1. Al6P8SiZn (Imm2, no. 44): LAK atomic volume 20.5 Å^3/atom
2. CuInCr4S8 (F-43m): r²SCAN atomic volume 18.2 Å^3/atom
3. CoGaSb3Sn2 (Pmmm, no. 47): r²SCAN+rVV10 atomic volume 23.5 Å^3/atom
4. S5SnVY (P4/nmm, no. 129): r²SCAN+rVV10 atomic volume 21.4 Å^3/atom